{"formula": "Al4InCu15", "sg": "No. 123", "xc": "r2SCAN meta-GGA", "unscreened plasma energy of free electrons [eV]": 8.11, "least unscreened plasma energy over polarisations [eV]": 7.48, "lowest plasmon [eV]": 15.28, "plasmonic quality −ε1/ε2 at 633 nm": 3.3, "sunlight absorbed by an opaque piece [%]": 21, "daylight through a 10 nm film [%]": 47}